Computed values

thermal ALD of TiSi2 on Si-terminated C54-TiSi2(111) from Ti(N(CH3)2)3Cp, then SiCl4, then H2, doses: 10 Pa for 2 s then 100 Pa for 10 s then 100 Pa for 10 s, with 5 s purges | a mean-field microkinetic model on r2SCAN+rVV10//rev-vdW-DF2 (worse than guessing on published processes) (remark: this model missed its lab check; the model has no sink for the precursor's carbon, so any that stays limits growth; saturation is unsure, as dense layers rebuild the surface; no growth of TiSi2, with solid TiN favoured; that may be false, as this functional puts deposition too far uphill) | net Si growth per cycle (100 °C) 0.00 atoms/nm² | net Ti growth per cycle (100 °C) 0.00 atoms/nm² | net Si growth per cycle (200 °C) 0.00 atoms/nm² | net Ti growth per cycle (200 °C) 0.00 atoms/nm² | net Si growth per cycle (300 °C) 0.00 atoms/nm² | net Ti growth per cycle (300 °C) 0.00 atoms/nm²